We ran r2SCAN on Sr₂ZrRuO₆ (No. 87) (under 4.5 GPa pressure) and found that its volume is 12.7 Å³ per atom.

We ran PET-OMAD-S (machine-learned potential) on FeSeS (No. 31) ((100) plane strained biaxially by -1.2%) and found that its volume is 14.2 Å³ per atom.